Computed values

HSE06 gives a (001)-oriented trirutile V2WO6 surface (t_film = 12.9 Å) (remark: doubtful: it includes the strain energy of another functional's geometry) an E_surf of 1.47 J/m^2.
PBEsol gives a neutral Ca vacancy in Ca2Pd3Si in R-3m (24-atom cell, from the pure elements) an E_form of 1.59 eV.
PET-MAD-S 1.6 (machine-learned potential) predicts that Bi_Pt in PtSnS3Se in C2/m, No. 12 (1-in-8 replacement) has a substitution energy of 0.87 eV.
PET-OMat-S (machine-learned potential) gives NiYF5 in C2/c, No. 15 (remark: not the ground state) a lowest zone-center optical phonon frequency (negative if imaginary) of -52.61 cm-1.
HSE06 gives a (101)-oriented AgLaF4 surface in P4/mmm, No. 123 (t_film = 6.6 Å) a computed lowest direct bandgap of 4.935 eV.
HSE06 predicts that Vac_Cu⁰ (7-fold site) in Zn2Cu7Sc3 in C2/m, No. 12 (36-atom supercell) has a D(E) averaged from about 0.4 eV below to about 0.4 eV above E_F of 0.501 states/eV per atom.
rVV10 predicts that Vac_Cu⁰ in Cu2PtC6N8H6 in P-3m1, No. 164 (69-atom supercell) (remark: doubtful: the cell isn't fully relaxed) has a total magnetic moment per cell of 1 μB and a largest atomic spin magnetic moment of 0.170 μB.
LAK predicts that Ga2Al5P5As2 in Cm (remark: doubtful: it includes the strain energy of another functional's geometry) has a heat of formation of -0.66 eV atom⁻¹.
HSE06 gives Ti_i⁰ in Co3Ti5 in P6_3/mcm, No. 193 (32-atom supercell) a D(E) averaged from about 0.4 eV below to about 0.4 eV above E_F of 0.600 states/eV per atom.
r2SCAN gives Pt_Ir in IrCrTi2 in P4/mmm, No. 123 (1-in-8 replacement) a spin polarization ratio near the Fermi energy of -64.59 % and a largest atomic spin magnetic moment of 1.666 μB.
PBEsol gives a (11-20)-oriented Al2SrAs2 surface in P6_3/mmc, No. 194 (t_film = 8.0 Å) an ionisation energy of 3.67 eV.
PBEsol predicts that Vac_Ga⁰ (site 2 of 5) in Ga5InP6 in Pm, No. 6 (24-atom supercell, referenced to the pure elements) (remark: doubtful) has an E_form of 4.25 eV.
PBEsol gives the (110) surface of Ti3VFe4 in P4/mmm (8.2 Å film) a D(E) averaged from about 0.2 eV below to about 0.2 eV above E_F of 0.861 states/eV per atom and a spin polarization ratio near the Fermi energy of -5.79 %.
LDA gives a (100)-oriented Sn2ZnBeAs4 surface in I-4, No. 82 (t_film = 11.4 Å) an ionisation energy of 4.99 eV.
HSE06 gives La2PdPtGa4Al8 in I4/mmm a D(E) averaged from about 0.4 eV below to about 0.4 eV above E_F of 0.180 states/eV per atom, a frequency of the highest optical mode at Γ in the computed cell of 356.1 cm-1 and an energy of mixing ΔE_mix (reference states: LaPdGa2Al4 and LaPtGa2Al4, both in space group P4/mmm) of 1.927 meV/atom.
PBEsol predicts that a neutral Br vacancy in BaCa2Br6 in P-31m (27-atom cell) has a total magnetic moment per cell of 1 μB and a largest atomic spin magnetic moment of 0.071 μB.